Computed values

According to r2SCAN+rVV10, K4NaPa3S8 [R-3m] has a cell volume per atom of 26.2 Å^3/atom.